Simulation summary

| crystal | symmetry | case | theory | remark | result |
|---|---|---|---|---|---|
| YScInAl | P4mm | Cd on the In site, 1 in 8 | r2SCAN+SOC | - | density of states within about 0.4 eV of the Fermi level 0.553 states/eV per atom |
| IrRuNi₆Ge₂Si₆ | R3 | - | r2SCAN | - | calculated band gap 0.0 eV |
| Y₅PtS₄ | I4/mmm | - | PBEsol | - | lattice constant a 3.901 Å; lattice constant c 27.75 Å |
| In2GaTe2Se | C2 | S substituting for Se, 1 in 5 | r2SCAN+D3(BJ)-ATM+SOC | doubtful: it includes the strain energy of another functional's geometry | substitution energy 0.0 eV |
| MgSnPAs | I2₁2₁2₁ | Ga on the Sn site, 1 in 8 | PBEsol | - | substitution energy 0.4 eV |
| SrMg₂P₂O₈ | P-3 | - | SevenNet-0 (machine-learned potential) | - | lowest optical phonon at the zone centre (negative if imaginary) 84.10 cm⁻¹ |
| TaMoN | P4/nmm | Pb on the Ta site, 1 in 8 | HSE06 | - | density of states within about 0.4 eV of the Fermi level 0.253 states/eV per atom |
| Au₂SnBi₂(010) slab | P2₁/m | 6.5 Å film | HSE06 | - | calculated band gap 0.0 eV |
| Ta3Mo4 | R-3m | - | N12 | - | calculated band gap 0.0 eV |
| ScPd2Ni | P4/mmm | - | PBEsol | - | elastic constant C13 133.9 GPa; elastic constant C33 233.0 GPa; elastic constant C44 93.45 GPa; largest spin moment on one atom 0.253 μB; Poisson's ratio (Hill average) 0.305 |
| Cs₂GeCl₅Br(100) slab | I4mm | 14.7 Å film | LDA | doubtful: it includes the strain energy of another functional's geometry | surface energy 0.1 J/m² |
| Ca2BiAs | P4/mmm | Sn substituting for Bi, 1 in 8 | HSE06 | - | substitution energy 0.4 eV |